formula, symmetry, case, method, remark, result
RbLi2Re3O12, R-3, -, r2SCAN, without LO-TO splitting, highest zone-center phonon frequency 1019 cm-1
Ge2TeSe, Cm, "gap: HSE06, wavelength: 589, thickness: 100", "r²SCAN with independent particles and HSE06's gap, where absorption reaches 1 per μm", "by direct transitions alone, 0.17 eV above the indirect gap", photon energy at which absorption reaches 1 per μm 0.97 eV
Ra2GaSi3H, P3m1, -, r2SCAN, -, formation energy -0.34 eV/atom
layered double perovskite BaSmCo2O6, -, -, r2SCAN, -, formation energy -2.19 eV/atom
Li5Ni3N3, P-62m, -, r²SCAN+rVV10, -, volume 11.2 Å³/atom
Al2BP2O8(PO4), No. 82, -, r2SCAN, -, formation energy -2.70 eV/atom
Li5BCH2, No. 187, -, r2SCAN, -, phonon-limited resistivity at 300 K 19.5 μΩ cm
LiSbTe2, No. 166, "temperature: 600, doping: 19", a relaxation time of 10 fs in r²SCAN, -, peak power factor with electrons at 600 K for 10 fs 105.6 μW/(cm K²); peak power factor with holes at 600 K for 10 fs 79.9 μW/(cm K²)
ScRhO3, R3c, -, r²SCAN+rVV10, -, volume 11.0 Å³/atom
arsenopyrite-type FeSbS, -, -, r2SCAN, -, mean lattice thermal conductivity with one isotope of each element at 300 K by the Boltzmann equation in r2SCAN 16.79 W/(m K); share of the heat-carrying phonons' scattering that is by four-phonon collisions at 300 K by the Boltzmann equation in r2SCAN 2 %
Y2SbTe5, Amm2, "wavelength: 800, thickness: 10", PBEsol, -, yellowness b* -2; chroma C* 7; share of sunlight that a flat surface absorbs 45 %; transmittance of daylight through a film 10 nm thick 45 %; width of the hyperbolic range of photon energy 0.98 eV; contrast of the reflectance between polarisations at 800 nm 48 points
TlSeH, No. 36, -, G0W0 with spin-orbit coupling, -, calculated band gap 2.42 eV